DFT results

According to SevenNet-0 (machine-learned potential), Ru substituting for Ga in B2 CoGa (space group Pm-3m) (1 in 16) has a substitution energy E_sub of 0.97 eV.
At the PBE+D3(BJ) level, a neutral V vacancy in MoVS2Se2 (space group P-6m2) (24-atom cell) shows a density of states within about 0.4 eV of the Fermi energy of 0.469 states/eV per atom, a total spin moment per cell of 0.000 μB and a largest single-site spin moment (m_max) of 0.000 μB.
At the vdW-DF-C09 level, TaNbO₅(010) (space group #8) (thickness t = 9.6 Å) (remark: doubtful: it includes the strain energy of another functional's geometry) shows a surface formation energy of 1.02 J/m².
According to PBE+D3(BJ), SnGeSe4 (space group P-3m1) has a length of lattice vector a of 3.775 angstrom and a lattice parameter c of 22.84 angstrom.
At the HSE06@PBE level, zinc-blende Si₀.₅Ge₀.₅ shows a calculated minimum vertical band gap of 2.504 eV.
At the DFT (LDA) level, WSeTe (space group #58) shows a me* of 0.44 m₀.
According to DFT-PBE, marcasite-type NiAs₂(010) (thickness t = 14.4 Å) has a WF of 4.84 eV.
At the DFT-PBEsol level, NiCuAl₂(110) (space group #123) (thickness t = 6.1 Å) shows a surface formation energy of 1.52 J/m².
At the vdW-DF-cx level, Al_Sn (next to 5 S and 1 Se) in SnSSe (space group #1) (1/8 substitution) (remark: doubtful: it includes the strain energy of another functional's geometry) shows a substitution energy E_sub of -0.64 eV.
At the DFT-PBEsol level, α-GeTe (space group #160) shows a calculated minimum vertical band gap of 0.528 eV.
According to DFT-PBE, BaNbSbO₆ (space group #149) has a me* of 0.66 m₀.
At the DFT-PBEsol level, a sheet of NbMoS4 shows a calculated energy band gap of 0.00 eV.